Calculated properties

V2CS2 (P-3m1) was studied in r2SCAN+rVV10, where its exfoliation energy normalised by in-plane area equals 25.9 meV Å⁻², its E_exfoliation equals 42 meV per atom, its single-layer electronic density of states at the Fermi energy equals 0.30 per eV per atom, its single-layer work function Φ equals 5.70 eV and its layer thickness between outermost atomic planes equals 5.30 angstrom.

Within r2SCAN+rVV10 with HSE06 band edges, Te at the As position (TeAs) in monoclinic BaAs2 (Pc) (Wyckoff position 2a (0.9, 0.35, 0.71)) is found to have a ZPL position for hole capture by a center of charge 0 of 0.58 eV, a reorganization energy for hole capture by the q = 0 defect of 0.26 eV, a mean energy of the phonons coupled to hole capture by a centre of charge 0 of 13 meV, a Huang–Rhys factor (lower bound) for hole capture in the 0 charge state of 19.5, a classical energy barrier for hole capture by multiphonon emission at charge 0 of 0.10 eV and an emission peak energy for radiative hole capture in charge state 0 of 0.32 eV.